Calculated properties

Si0.5Ge0.5(100)-(2×1), with one H on each dimer atom versus amorphous Al2O3 with 7.2 OH per nm², initial uptake of SiH2Cl2 with no inhibitor, at 10 Pa precursor / transition-state theory on ωB97M-V//r2SCAN+rVV10 (no better than guessing on published processes) (remark: r2SCAN+rVV10 missed its lab check on sticking probabilities; first steps on ideal surfaces, not a film's selectivity; one patch of a glass that a learned potential made; the limits are for a further step that takes 1 s or no time; the slab has a lower form; this approach missed its lab check on selectivity; uptake on Al2O3 may be too high) / lower limit of [log10 R_uptake(H-terminated SiGe) − log10 R_uptake(Al2O3)] at 400 °C -15.4 / lower limit of [log10 R_uptake(H-terminated SiGe) − log10 R_uptake(Al2O3)] at 500 °C -13.7 / lower limit of [log10 R_uptake(H-terminated SiGe) − log10 R_uptake(Al2O3)] at 600 °C -12.3 / upper bound on log10 of the uptake rate ratio of H-terminated SiGe to Al2O3 at 400 °C -12.7 / upper bound on log10 of the uptake rate ratio of H-terminated SiGe to Al2O3 at 500 °C -11.4 / upper bound on log10 of the uptake rate ratio of H-terminated SiGe to Al2O3 at 600 °C -10.3